crystal; system; method; result
CH2 on Ru(0001) + 1.9 chd/nm² precoverage; 1.59 nm² cell, chd: 1,3-cyclohexadiene; rev-vdW-DF2; "net Bader charge of the adsorbate -0.51 e; ΔΦ (after minus before adsorption) -0.10 eV; wavenumber of the stiffest harmonic adsorbate mode 2941 1/cm"
CH2CH2OH adsorbed on Rh(111) precovered with 3.0 CH2CHCH2 per nm²; 1.01 nm² cell; rev-vdW-DF2; "net Bader charge of the adsorbate -0.23 e; ΔΦ (after minus before adsorption) 0.26 eV; wavenumber of the stiffest harmonic adsorbate mode 3207 1/cm"
Cp adsorbed on Ir(100); -; rev-vdW-DF2; "net Bader charge of the adsorbate -0.12 e; ΔΦ_ads at an area of 1.19 nm² per adsorbate -0.89 eV; wavenumber of the stiffest harmonic adsorbate mode 3111 1/cm"